DFT results

Calculations on the (110) surface of Sr2BeN2 (I4/mmm) with r2SCAN meta-GGA yield an E_surf of 0.66 J/m2.
Calculations on Ta3Mn7FeAl(0001) surface (P3m1) with r2SCAN meta-GGA yield an E_surf of 1.85 J/m2.
With r2SCAN meta-GGA, we obtain for a (001) slab of wollastonite-1A (CaSiO3) an E_surf of 0.78 J/m2.
With r2SCAN meta-GGA, we obtain for NdPtIn(20-21) surface (P-62m) an E_surf of 1.14 J/m2.
Calculations on Na2Mo2O7(001) surface (Cmce) with r2SCAN meta-GGA yield an E_surf of 0.45 J/m2.
With r2SCAN meta-GGA, we obtain for the (100) surface of LaIr2Ga3 (Cmcm) an E_surf of 1.23 J/m2.
Calculations on Pb3GeTe4(110) surface (Pm-3m) with r²SCAN+rVV10 (remark: perhaps lowered by a distortion) yield an E_surf of 0.37 J/m2.
With r²SCAN+rVV10, we obtain for Ca3PCl3 perovskite(110) surface an E_surf of 0.71 J/m2.
With r²SCAN+rVV10, we obtain for the (10-11) surface of Sn3Te2S (P-3m1) (remark: perhaps lowered by a distortion) an E_surf of 0.31 J/m2.
Calculations on Hf6NiAl2(21-31) surface (P-62m) (nonmagnetic calculation) with r2SCAN meta-GGA yield an E_surf of 2.15 J/m2.
Calculations on LiBi2Cl7(101) surface (P-1) with r²SCAN+rVV10 yield an E_surf of 0.21 J/m2.
Calculations on Hf15SiO32(01-1) surface (P1) with r²SCAN+rVV10 yield an E_surf of 1.57 J/m2.
Calculations on Ca2PbSiN4(101) surface (I-42m) with r2SCAN meta-GGA yield an E_surf of 0.60 J/m2.
With r2SCAN meta-GGA, we obtain for HfFe3Co8Ga4(0001) surface (R-3m) an E_surf of 2.17 J/m2.
With r2SCAN meta-GGA, we obtain for V8Ga(02-21) surface (R-3) an E_surf of 2.44 J/m2.
With r²SCAN+rVV10, we obtain for the (10-14) surface of NaInSe2 (R-3m) an E_surf of 0.39 J/m2.
Calculations on the (100) surface of Cu6I5Br (Cm) with r²SCAN+rVV10 yield an E_surf of 0.24 J/m2.
Calculations on MnSc2Se2S2(110) surface (Imma) with r2SCAN meta-GGA yield an E_surf of 0.58 J/m2.
With r2SCAN meta-GGA, we obtain for LaRhHg(10-11) surface (P-62m) an E_surf of 0.93 J/m2.
With r2SCAN meta-GGA, we obtain for Sr2FeAl3O8(110) surface (P2_1) an E_surf of 1.36 J/m2.
With r2SCAN meta-GGA, we obtain for Heusler MgNi2In(221) surface (nonmagnetic calculation) an E_surf of 1.44 J/m2.
Calculations on LaMg2Ni9(11-23) surface (R-3m) with r2SCAN meta-GGA yield an E_surf of 1.85 J/m2.
Calculations on KScSiO4(0001) surface (P31c) with r2SCAN meta-GGA (remark: may be polar) yield an E_surf of 1.21 J/m2.
With r2SCAN meta-GGA, we obtain for BaPt2As2(111) surface (P4/nmm) an E_surf of 0.60 J/m2.